DFT results

At the transition-state theory on RPBE//r2SCAN+rVV10 level, the etch step (*Si)Ge(OH)3 + H2O(g) → *SiH + Ge(OH)4(g) (H2O breaking the last Ge-Si back bond) on Si(111) with a full layer of H, one on each top Si atom (in-plane supercell area: 1.15 nm2) (remark: r2SCAN+rVV10 missed its lab check on barriers) shows a base-10 logarithm of the forward rate per unoccupied site in s⁻¹, from the gas at 1 Torr, 25 °C of -27.4, a base-10 logarithm of the forward rate per unoccupied site in s⁻¹, from the gas at 1 Torr, 250 °C of -15.0, a base-10 logarithm of the forward rate per unoccupied site in s⁻¹, from the gas at 1 Torr, 600 °C of -8.3 and a lg(k/s⁻¹) at 25 °C, reactant already adsorbed of -19.3. At the transition-state theory on rev-vdW-DF2//r2SCAN+rVV10 level, the etch step (*O)2SiF2 + COF2(g) → (*O)SiF3 + *OCOF (COF2 breaking the Si-O back bond) on hydroxylated α-quartz SiO2(0001) (9.7 geminal silanols/nm²) (lateral cell size: 1.44 nm²) (remark: r2SCAN+rVV10 missed its lab check on barriers) shows a log10 of the forward rate per vacant site (s⁻¹) from the gas at a reactant partial pressure of 1 Torr and 25 °C of -39.9, a log10 of the forward rate per vacant site (s⁻¹) from the gas at a reactant partial pressure of 1 Torr and 250 °C of -23.0, a log10 of the forward rate per vacant site (s⁻¹) from the gas at a reactant partial pressure of 1 Torr and 600 °C of -13.8, a log10 of the rate constant in s⁻¹ for passage from the adsorbed state through the TS at 25 °C of -34.0, a log10 of the rate constant in s⁻¹ for passage from the adsorbed state through the TS at 250 °C of -15.0 and a log10 of the rate constant in s⁻¹ for passage from the adsorbed state through the TS at 600 °C of -5.0.